Calculated properties

According to DFT-r2SCAN, LaPd2 intermetallic in Cmcm, #63 has an electrical resistivity due to phonon scattering at 300 K in the direction of highest conductivity (r²SCAN plus any spin-orbit coupling correction) of 19.53 μΩ·cm.
According to DFT-r2SCAN, ZrRh2Cu intermetallic in Fm-3m, #225 (spin-orbit: if heavy) has an electrical resistivity due to phonon scattering at 300 K in the direction of highest conductivity (r²SCAN plus any spin-orbit coupling correction) of 36.52 μΩ·cm, a resistivity anisotropy ρ_max/ρ_min (r2SCAN, with any spin-orbit correction) of 1.00, a resistivity due to phonon scattering at 77 K, calculated with Ziman's formula of 6.97 μΩ·cm, a (1/ρ)(dρ/dT) of the phonon-limited resistivity at 300 K in r2SCAN with any SOC correction of 0.350 % per K, an electron transport relaxation time τ_tr at 300 K (Drude model, r2SCAN, incl. any SOC correction) of 6.9 fs and a r²SCAN intraband plasma frequency with spin-orbit coupling correction, if any of 4.42 eV.
At the DFT-r2SCAN level, LiSc3O4 in Pm-3m shows an electrical resistivity due to phonon scattering at 300 K in the direction of highest conductivity (r²SCAN plus any spin-orbit coupling correction) of 14.93 μΩ·cm.
According to DFT-r2SCAN, Pd5AgP in P4/mmm (spin-orbit: if heavy) has an electrical resistivity due to phonon scattering at 300 K in the direction of highest conductivity (r²SCAN plus any spin-orbit coupling correction) of 9.10 μΩ·cm, a resistivity anisotropy ρ_max/ρ_min (r2SCAN, with any spin-orbit correction) of 1.20, a Ziman resistivity ρ_e-ph at T = 77 K (r²SCAN plus SOC correction, if any) of 1.61 μΩ·cm, a temperature coefficient of resistivity (TCR) due to electron-phonon scattering at 300 K of 0.362 % per K, an electron transport relaxation time τ_tr at 300 K (Drude model, r2SCAN, incl. any SOC correction) of 20.5 fs and a r²SCAN intraband plasma frequency with spin-orbit coupling correction, if any of 4.97 eV.
At the DFT-r2SCAN level, C40 NbGe2 shows an electrical resistivity due to phonon scattering at 300 K in the direction of highest conductivity (r²SCAN plus any spin-orbit coupling correction) of 46.87 μΩ·cm.
According to DFT-r2SCAN, Sc4Ga2O (scandium gallium oxide) in I4/mmm, #139 has an electrical resistivity due to phonon scattering at 300 K in the direction of highest conductivity (r²SCAN plus any spin-orbit coupling correction) of 53.84 μΩ·cm.
According to DFT-r2SCAN, β-Ga (remark: relaxed again into space group Cmcm) has an electrical resistivity due to phonon scattering at 300 K in the direction of highest conductivity (r²SCAN plus any spin-orbit coupling correction) of 7.90 μΩ·cm.
According to DFT-r2SCAN, B1 ZrN (spin-orbit: if heavy) has an electrical resistivity due to phonon scattering at 300 K in the direction of highest conductivity (r²SCAN plus any spin-orbit coupling correction) of 14.45 μΩ·cm, a resistivity anisotropy ρ_max/ρ_min (r2SCAN, with any spin-orbit correction) of 1.00, a Ziman resistivity ρ_e-ph at T = 77 K (r²SCAN plus SOC correction, if any) of 1.39 μΩ·cm, a (1/ρ)(dρ/dT) of the phonon-limited resistivity at 300 K in r2SCAN with any SOC correction of 0.421 % per K, an electron transport relaxation time τ_tr at 300 K (Drude model, r2SCAN, incl. any SOC correction) of 4.3 fs and a r²SCAN intraband plasma frequency with spin-orbit coupling correction, if any of 8.90 eV.
According to DFT-r2SCAN, Zr3Ge2 (zirconium germanide) in P4/mbm, #127 has an electrical resistivity due to phonon scattering at 300 K in the direction of highest conductivity (r²SCAN plus any spin-orbit coupling correction) of 36.23 μΩ·cm.
At the DFT-r2SCAN level, Cu3BS4 in I-42m, #121 shows an electrical resistivity due to phonon scattering at 300 K in the direction of highest conductivity (r²SCAN plus any spin-orbit coupling correction) of 26.44 μΩ·cm.
At the DFT-r2SCAN level, ZrRu3C (zirconium ruthenium carbide) in Pm-3m, #221 shows an electrical resistivity due to phonon scattering at 300 K in the direction of highest conductivity (r²SCAN plus any spin-orbit coupling correction) of 11.53 μΩ·cm.
According to DFT-r2SCAN, La5As4S in I4/m, #87 (spin-orbit: if heavy) has an electrical resistivity due to phonon scattering at 300 K in the direction of highest conductivity (r²SCAN plus any spin-orbit coupling correction) of 26.51 μΩ·cm, a resistivity anisotropy ρ_max/ρ_min (r2SCAN, with any spin-orbit correction) of 1.04, a Ziman resistivity ρ_e-ph at T = 77 K (r²SCAN plus SOC correction, if any) of 4.22 μΩ·cm, a (1/ρ)(dρ/dT) of the phonon-limited resistivity at 300 K in r2SCAN with any SOC correction of 0.360 % per K, an electron transport relaxation time τ_tr at 300 K (Drude model, r2SCAN, incl. any SOC correction) of 20.4 fs and a r²SCAN intraband plasma frequency with spin-orbit coupling correction, if any of 2.97 eV.